Simulation summary

Q: What does r2SCAN meta-GGA give for NbMn4Ni15 (space group P4/mmm, no. 123)?
A: The average net Bader charge per Nb atom is 1.27 e, the average net Bader charge per Mn atom is 0.68 e and the average net Bader charge per Ni atom is -0.27 e.

Q: What does r2SCAN meta-GGA give for ScPt9Sb2 (space group P4/mmm, no. 123)?
A: The average net Bader charge per Sc atom is 1.74 e, the average net Bader charge per Pt atom is -0.42 e and the average net Bader charge per Sb atom is 1.04 e.

Q: What does r²SCAN+rVV10 give for CaGeSe2 (space group Pm, no. 6)?
A: The average net Bader charge per Ca atom is 1.50 e, the average net Bader charge per Ge atom is 0.68 e and the average net Bader charge per Se atom is -1.09 e.

Q: What does r²SCAN+U give for Rb4BaPu3O12 (space group R-3)?
A: The average net Bader charge per Rb atom is 0.86 e, the average net Bader charge per Ba atom is 1.63 e, the average net Bader charge per Pu atom is 2.68 e and the average net Bader charge per O atom is -1.09 e.

Q: What does r2SCAN meta-GGA give for Mg4Pd2Zn (space group P4/mmm, no. 123)?
A: The average net Bader charge per Mg atom is 1.51 e, the average net Bader charge per Pd atom is -2.53 e and the average net Bader charge per Zn atom is -1.01 e.

Task: estimate the r²SCAN+rVV10 result for RaSbO2At (space group Cmcm, no. 63).
Answer: average net Bader charge per Ra atom 1.58 e, average net Bader charge per Sb atom 1.84 e, average net Bader charge per O atom -1.35 e and average net Bader charge per At atom -0.72 e

Q: What does r2SCAN meta-GGA give for Mg5Ag2 (space group Ibam, no. 72)?
A: The average net Bader charge per Mg atom is 1.38 e and the average net Bader charge per Ag atom is -3.45 e.

Task: estimate the r2SCAN meta-GGA result for NdCoAsO (space group P4/nmm, no. 129).
Answer: average net Bader charge per Nd atom 2.05 e, average net Bader charge per Co atom 0.06 e, average net Bader charge per As atom -0.73 e and average net Bader charge per O atom -1.38 e

Task: estimate the r2SCAN meta-GGA result for double perovskite Sr2ZnUO6.
Answer: average net Bader charge per Sr atom 1.63 e, average net Bader charge per Zn atom 1.39 e, average net Bader charge per U atom 2.88 e and average net Bader charge per O atom -1.26 e

Q: What does r²SCAN+rVV10 give for Fr2MnTiS4 (space group Fddd, no. 70)?
A: The average net Bader charge per Fr atom is 0.84 e, the average net Bader charge per Mn atom is 1.15 e, the average net Bader charge per Ti atom is 1.77 e and the average net Bader charge per S atom is -1.15 e.

Task: estimate the r²SCAN+U result for Sr2FeZrO6 (space group P4/mmm, no. 123).
Answer: average net Bader charge per Sr atom 1.64 e, average net Bader charge per Fe atom 1.96 e, average net Bader charge per Zr atom 2.65 e and average net Bader charge per O atom -1.31 e

Task: estimate the r²SCAN+rVV10 result for Ta3SCl7 (space group Cm, no. 8).
Answer: average net Bader charge per Ta atom 1.74 e, average net Bader charge per S atom -0.88 e and average net Bader charge per Cl atom -0.62 e

Task: estimate the r2SCAN meta-GGA result for Hf2Mn5B4 (space group Fmmm, no. 69).
Answer: average net Bader charge per Hf atom 1.68 e, average net Bader charge per Mn atom 0.16 e and average net Bader charge per B atom -1.04 e

Q: What does r2SCAN meta-GGA give for Sc4SbP2 (space group Cmcm, no. 63)?
A: The average net Bader charge per Sc atom is 1.47 e, the average net Bader charge per Sb atom is -1.84 e and the average net Bader charge per P atom is -2.02 e.

Task: estimate the r2SCAN meta-GGA result for La2MgRuO6 (space group R-3, no. 148).
Answer: average net Bader charge per La atom 2.14 e, average net Bader charge per Mg atom 1.76 e, average net Bader charge per Ru atom 1.82 e and average net Bader charge per O atom -1.31 e

Q: What does r2SCAN meta-GGA give for SrMgIn2Al (space group I-4m2)?
A: The average net Bader charge per Sr atom is 1.38 e, the average net Bader charge per Mg atom is 1.44 e, the average net Bader charge per In atom is -1.51 e and the average net Bader charge per Al atom is 0.21 e.